First-principles data

| crystal | system | method | remark | result |
|---|---|---|---|---|
| GaAs (F-43m) at a substitutional Cd doping level of 3.4×10²⁰ cm⁻³ (Ga-site dopant fraction x = 1.56%) | periodically repeated neutral dopants, lattice constants fixed at the undoped r2SCAN values, no SOC | TASK on r²SCAN geometries | not checked against measurements | depth of the Fermi level below the VBM (pristine host, same hole density, compensating jellium) 0.151 eV |
| Si (Fd-3m) with Ga on 1.85% of the Si sites (9.2×10²⁰ cm⁻³) | periodic array of neutral dopants, at the undoped r2SCAN lattice, no spin-orbit coupling | HSE06 on r²SCAN geometries | not checked against measurements | EV − EF 0.297 eV; εc − εF 1.300 eV |
| Tl-doped SiGe (F-43m, 6.25% of Si sites substituted, 1.5×10²¹ cm⁻³) | atomically ordered alloy, neutral dopants on a regular lattice, r2SCAN cell of the dopant-free crystal, SOC off | HSE06 on r²SCAN geometries | not checked against measurements | hole Fermi energy Ev − EF of the undoped host at equal hole density in the rigid-band approximation 0.446 eV; electronic density of states at EF from the undoped band structure, held rigid with the same number of valence band holes 5.4e+21 per eV per cm³ |
| Cd-doped InAs (F-43m, 6.25% of In sites substituted, 1.1×10²¹ cm⁻³) | periodically repeated neutral impurity, at the pure host's r2SCAN+rVV10 lattice constants, SOC not included | TASK on r²SCAN geometries | not checked against measurements | hole Fermi energy Ev − EF of the undoped host at equal hole density in the rigid-band approximation 0.292 eV; electronic density of states at EF from the undoped band structure, held rigid with the same number of valence band holes 6.1e+21 per eV per cm³ |
| GaAs (F-43m) at a substitutional C doping level of 6.9×10²⁰ cm⁻³ (As-site dopant fraction x = 3.12%) | periodically repeated neutral dopants, lattice constants fixed at the undoped r2SCAN values, no SOC | TASK on r²SCAN geometries | not checked against measurements | hole Fermi energy Ev − EF of the undoped host at equal hole density in the rigid-band approximation 0.236 eV; electronic density of states at EF from the undoped band structure, held rigid with the same number of valence band holes 4.6e+21 per eV per cm³ |
| 2H-WSe₂ (P63/mmc) substitutionally doped with arsenic to 6.7×10²⁰ cm⁻³ (2.08% of the selenium sites) | layered crystal in bulk form, neutral dopant superlattice, r2SCAN+rVV10 cell parameters of the undoped host, SOC excluded | r²SCAN on r²SCAN+rVV10 geometries | not checked against measurements | hole Fermi energy Ev − EF of the undoped host at equal hole density in the rigid-band approximation 0.294 eV; electronic density of states at EF from the undoped band structure, held rigid with the same number of valence band holes 5.3e+21 per eV per cm³ |
| hexagonal MoS₂ (2H, P63/mmc) with 12.5% V occupancy of the Mo site (2.3×10²¹ V atoms/cm³) | layered crystal in bulk form, neutral dopant superlattice, r2SCAN+rVV10 cell parameters of the undoped host, SOC excluded | HSE06 on r²SCAN+rVV10 geometries | not checked against measurements | hole Fermi energy Ev − EF of the undoped host at equal hole density in the rigid-band approximation 0.717 eV; electronic density of states at EF from the undoped band structure, held rigid with the same number of valence band holes 9.9e+21 per eV per cm³ |
| 2H-WS₂ (P63/mmc) substitutionally doped with arsenic to 7.7×10²⁰ cm⁻³ (2.08% of the sulfur sites) | layered crystal in bulk form, neutral dopant superlattice, r2SCAN+rVV10 cell parameters of the undoped host, SOC excluded | LAK on r²SCAN+rVV10 geometries | not checked against measurements | EV − EF 0.417 eV; εc − εF 1.546 eV |
| SiGe (F-43m) with Al on 3.12% of the Si sites (7.3×10²⁰ cm⁻³) | ordered alloy, periodic array of neutral dopants, at the undoped r2SCAN lattice, no spin-orbit coupling | TASK on r²SCAN geometries | not checked against measurements | EV − EF 0.314 eV; εc − εF 1.371 eV |
| SiGe (F-43m) at a substitutional Al doping level of 3.7×10²⁰ cm⁻³ (Si-site dopant fraction x = 1.56%) | atomically ordered alloy, neutral dopants on a regular lattice, r2SCAN cell of the dopant-free crystal, SOC off | TASK on r²SCAN geometries | not checked against measurements | depth of the Fermi level below the VBM (pristine host, same hole density, compensating jellium) 0.213 eV |
| heavily In-doped Si₃Ge (P-4m2) with 6.25% substitution on the Ge sublattice (7.5×10²⁰ cm⁻³) | atomically ordered alloy, neutral dopants on a regular lattice, r2SCAN cell of the dopant-free crystal, SOC off | TASK on r²SCAN geometries | not checked against measurements | EV − EF 0.289 eV; εc − εF 0.935 eV |
| SiGe (F-43m) at a substitutional Ga doping level of 3.7×10²⁰ cm⁻³ (Ge-site dopant fraction x = 1.56%) | atomically ordered alloy, neutral dopants on a regular lattice, r2SCAN cell of the dopant-free crystal, SOC off | LAK on r²SCAN geometries | not checked against measurements | depth of the Fermi level below the VBM (pristine host, same hole density, compensating jellium) 0.187 eV |